compound, symmetry, case, method, remark, "vacancy–solute binding energy, positive for attraction [eV]"
OsAl, Pm-3m, "Be migration by the vacancy mechanism, on Os's site, paired with a vacancy of Os", optB86b-vdW on r2SCAN geometries, not checked against measurements, 0.29
Ti5Si3, P6_3/mcm, "Rh diffusing by the vacancy mechanism, on Ti's site, paired with a vacancy of Ti", PBEsol on r2SCAN geometries, not checked against measurements, 0.33